DFT results

Within r²SCAN, KZrPO5 in C2/c is found to have an E<sub>f</sub> of -2.93 eV per atom.
ScKC2O6 in R-3 was studied in vdW-DF2, where its electron effective mass equals 1.32 m₀.
Within HSE06, K<sub>3</sub>RbAg<sub>2</sub>Sb<sub>2</sub> in Pm, monoclinic is found to have a calculated band gap of 1.71 eV.
Y<sub>2</sub>PdAg in P4/mmm, tetragonal was studied in PBEsol, where its electronic DOS in a window of about ±0.2 eV centered on the Fermi energy equals 0.779 states/eV per atom, its shear modulus (VRH average) equals 31.58 GPa, its Hill Young's modulus E<sub>H</sub> equals 84.42 GPa, its elastic constant C<sub>11</sub> equals 128.4 GPa, its elastic constant C<sub>12</sub> equals 64.54 GPa and its elastic constant C<sub>13</sub> equals 68.47 GPa.